Simulation summary

Calculations on Cu3Al4 (#12) with GGA-PBE yield a density of states within about 0.4 eV of the Fermi energy of 0.341 states/eV per atom. Calculations on MnNiAl2(110) (#123) (9.9 Å thick film) with GGA-PBE yield a surface energy σ of 1.77 J/m². Calculations on orthorhombic germanium(II) sulfide with DFT-LDA yield a formation energy from the elements of -0.38 eV per atom. In the lab, GeS (Pnma) shows a formation enthalpy of -69 kJ/mol, or -0.358 eV/atom (298 K). Calculations on Cu3Sn (#194) with DFT-LDA yield a unit-cell parameter a of 5.432 angstrom, a lattice parameter c of 4.187 angstrom, a density ρ of 9.601 g/cm3, a mean NN distance of 2.574 angstrom and a smallest interatomic separation of 2.539 angstrom. Experimentally, Cu3Sn (phase not stated) has a density of 8.9 g/cm³ (298 K).